Calculated properties

Calculations on orthorhombic Ag4SSe4Si2Te in Pmc2_1 (m/n superlattice, m = 2, n = 2) with hybrid DFT (HSE06) yield an average bond length from Te to its 4 closest atoms of 2.653 Å.

Calculations on monoclinic AuLa2LiO2STe in Pm (m/n superlattice, m = 2, n = 2) with DFT (PBEsol) yield an average bond length from Te to its 4 closest atoms of 2.770 Å and an average bond length from S to its 4 closest atoms of 2.557 Å.

Calculations on Cu2InAlS2TeSe in P1 (1 + 1 superlattice) with DFT (r2SCAN) yield an average bond length from Te to its 4 closest atoms of 2.628 Å.

With DFT (r2SCAN), we obtain for monoclinic Cr2Se2Te2Ti in Cm (m/n superlattice, m = 1, n = 1) an average bond length from Te to its 4 closest atoms of 2.767 Å and an average bond length from Se to its 4 closest atoms of 2.621 Å.